Formula & System & Functional & Remark & Result \\
\hline
Si(OMe)4 adsorbed on α-cristobalite SiO2(101) with 4.9 single silanols per nm² & coverage 0.61 per nm², intact & HSE06-D3//r2SCAN+rVV10 & the same calculation in r2SCAN+rVV10 missed its lab check & adsorption energy E_ads (negative = exothermic) -1.04 eV \\
InGaZnO₄ quenched into the amorphous state at 270 K ps⁻¹ & In atom (bonded to 5 O at 2.06 to 2.31 Å), sample 7, generated by quenching, no defect introduced & r2SCAN & such values missed their lab check, which had only other elements; a learned potential made the glass & ¹¹⁵In nuclear quadrupole coupling constant (C_Q) -211 MHz; η_Q 0.61 \\